Computed values

Na3Al2O4F [R-3m] by DFT-r2SCAN → formation energy -2.8 eV/atom
AgBe3ScS5 [P3m1] by DFT-r2SCAN → formation energy -1.3 eV/atom
Hf4 Nb3 Pt1 [P4/mmm, #123] by DFT-r2SCAN → formation energy -0.2 eV/atom
Ba1 Li5 [P6/mmm, #191] by DFT-PBEsol → formation energy 0.0 eV/atom
CsCN3H4 [Pnma] by DFT-r2SCAN → formation energy -0.4 eV/atom
HgAlS2 [C2/m] by r²SCAN+D4 → formation energy -0.8 eV/atom
ZrPd3Zn2H [P4/mmm] by DFT-r2SCAN → formation energy -0.6 eV/atom
Br1 Cl3 Ge2 [Pc, #7] by optB86b-vdW → formation energy -0.8 eV/atom